Simulation summary

formula & symmetry & case & theory & remark & result \\
\hline
B1 chromium nitride & - & Ga on the Cr site (GaCr), substituted fraction x = 1/16 & DFT-PBEsol & not the ground state & density of states within about 0.4 eV of the Fermi level 0.914 states/eV per atom; spin polarisation near the Fermi level 51.92 %; largest spin moment on one atom 1.817 μB \\
Y₆PdIn₂ & P6̄2m & neutral vacant In site (VIn), vs. pure elements, 27 atoms/cell & DFT-r2SCAN & - & formation energy 2.44 eV \\
NbPd₅Al & P4/mmm & neutral vacant Al site (VAl), supercell of 28 atoms & SG4 & - & density of states within about 0.4 eV of the Fermi level 0.265 states/eV per atom \\
ordered Hf₀.₇₅Ti₀.₂₅N & Cmmm & Zr on the Hf site (ZrHf) (site 2 of 2), 16.7% Zr-doped & DFT-r2SCAN & - & lattice constant a 6.306 Å; lattice constant b 8.925 Å; lattice constant c 3.161 Å; mean distance from the doped site to its 6 nearest neighbours 2.281 Å; change in volume per atom 0.402 % \\